Compound	Space group	Case	Method	Remark	Result
B2Hf	P6/mmm	Si dissolved, rich limits set by the pure elements or spontaneous vacancies, ignoring other compounds	PBEsol on r²SCAN geometries	the same calculation in r2SCAN missed its lab check; may not be converged with the cell's size; this route is in doubt	Q (V_Hf mechanism, equilibrium, Hf-rich, from the most stable site) 14.12 eV; equilibrium activation energy Q for diffusion via Hf vacancies in the B-rich limit, measured from its lowest-energy site 6.03 eV
the reaction SiH3Cl* → SiH2Cl* + H* on Si-terminated NiSi2(111) precovered with 9.5 Cl per nm²	-	1.15 nm² cell	harmonic transition-state theory on r²SCAN+rVV10//rev-vdW-DF2	the same calculation in rev-vdW-DF2 missed its lab check on clean surfaces' barriers; the surface itself rearranges; the layer rearranges into a higher form than its reference, and a lower one may exist	log10(k_1/s⁻¹), forward step, T = 200 °C -8.6; log10(k_1/s⁻¹), forward step, T = 300 °C -5.1; log10(k_1/s⁻¹), forward step, T = 400 °C -2.7; base-10 logarithm of the per-site reverse rate constant in s⁻¹ at 300 °C and unit coverages 2.9; log10 of the reactive uptake coefficient at 300 °C, excluding site blocking by the layer -17.9
amorphous In-Ga-Zn-O (In:Ga:Zn = 1:1:2)	-	O atom (neighbours Ga at 1.82 Å (which has 4 O), Ga at 1.86 Å (4 O), Zn at 1.98 Å (4 O)), defect-free, quenched sample 8, 1 eV broadening, energy scale calibrated to ZnO's measured peak	LAK with a full core hole on r²SCAN geometries	such values missed their lab check; a learned potential made the glass	oxygen K-edge XAS onset (0.25 Mb cross-section threshold) 532.70 eV; centroid energy of the O K-edge absorption spectrum between 528 and 548 eV 538.52 eV; O K-edge absorption peak energy (single peak) 535.2 eV
SeZn	-	hydrogen replacing selenium, charge +1, H relaxed off the site	PBEsol (partly with r²SCAN force constants) + T-matrix	not checked against measurements; the defect's scattering is probably a little low; a charged defect's resonance can depend on the cell's size	lowest resonance frequency of phonon scattering from scattering phase shifts, sharp and broad resonances alike 2.2 THz
AlN	-	pair made of boron replacing aluminum and zirconium replacing aluminum, charge 0, spin 1/2, about C1 symmetry, nucleus: N with 4 Al at 1.90 to 1.92 Å, 3.5 Å from the atom with the most spin	HSE06	-	isotropic hyperfine parameter A_iso of ¹⁴N 6.70 MHz; axial part b of the ¹⁴N hyperfine interaction (A∥ = a_iso + 2b) 0.48 MHz; ¹⁴N NQCC 0.41 MHz; quadrupolar asymmetry parameter η_Q 0.62; net unpaired spin inside the atomic Voronoi polyhedron 0.022 electrons; s-projected spin magnetization within the atom's PAW sphere 0.002 electrons
(110) surface of molybdenum, initially bare, with 3.6 hydrogen atoms added per square nanometer	-	recoil ejection of H from the surface, kick along the outward normal to the H atom, which has 3 H-Mo bonds to the surface and is outermost, 0.84 nm² cell at 0 K, one trajectory after a recoil of 3.306 eV	r²SCAN molecular dynamics	-	peak magnitude of the restoring force acting on the H recoil 1.96 eV/Å; height gained by the hydrogen atom at the force maximum 0.98 Å; zenith angle of the direction of travel as the ejected H clears the surface 19 °; lateral kinetic energy of the H atom as it clears the surface 0.02 eV; slab kinetic energy as the H atom clears the surface 0.01 eV; maximum displacement magnitude among slab atoms when the H recoil has just cleared the surface 0.05 Å
bare (101) surface of anatase TiO2	-	C atom (bonded to 3 H and C) of intact adsorbed EtCOOH, coverage 0.86 per nm²	r²SCAN ΔSCF on r²SCAN+rVV10 geometries	not checked against measurements	core-level C 1s binding-energy shift relative to C bonded to 3 H and C in gaseous EtCOOH -0.42 eV; initial-state part of the C 1s shift (relative to C bonded to 3 H and C in gaseous EtCOOH) 0.86 eV; final-state (screening) part of the C 1s shift (relative to C bonded to 3 H and C in gaseous EtCOOH) -1.28 eV
GaN	-	pair made of germanium replacing gallium and a gallium monovacancy, net spin 3 μB at charge +1 and 2 μB at charge 0	r2SCAN	the spin is unsure; such values missed their lab check	E_rel (q = +1, from the q = 0 geometry) 0.35 eV; dimensionless Huang–Rhys coupling constant S for the defect relaxing in charge state +1 from its charge 0 geometry 8.1; effective phonon frequency ħΩ for charge state +1 in the +1/0 configuration coordinate diagram 32 meV; E_rel (q = 0, from the q = +1 geometry) 0.32 eV; dimensionless Huang–Rhys coupling constant S for the defect relaxing in charge state 0 from its charge +1 geometry 7.4; effective phonon frequency ħΩ for charge state 0 in the +1/0 configuration coordinate diagram 30 meV
OsSi	Pm-3m	unsupported nanowire of diameter 0.97 nm with its axis along [110], made, 24 atoms per repeat, as Os12Si12	r2SCAN	-	fraction of bulk bonds broken in the ideal cut (bond cutoff 3.05 Å) 27 %; fraction of atoms with CN < CN_bulk in the ideal bulk-truncated structure 75 %
adjacent in-plane (P_Se)2 pair in free-standing monolayer 2H-WSe2	-	-	r²SCAN+rVV10 + spin-orbit coupling	a carrier spreads over the cell; such values missed their lab check	(0/−) CTL above the VBM 0.32 eV; (0/−) CTL below the CBM 1.09 eV; absolute (0/-1) transition level (vacuum level = 0) -4.77 eV
MgO	-	pair made of fluorine replacing oxygen and fluorine replacing oxygen, charge +1, spin 1/2, about D2h symmetry, nucleus: Mg with 4 O at 2.02 to 2.09 Å, with the most spin, mean of 2 alike	r²SCAN on HSE06 geometries	this charge is never the stable one; the isotropic part lacks core polarization	A_iso(²⁵Mg) -72.0 MHz; axial component b of the ²⁵Mg hyperfine tensor (A_∥ = A_iso + 2b) -2.34 MHz
zinc-blende GaP	F-43m	Rh on Ga's site, net spin 0 μB at charge +2 and 1 μB at charge +1	DD-r²SCAN	such values missed their lab check	FWHM at 0 K of the luminescence from electron capture by a centre of charge +2 0.16 eV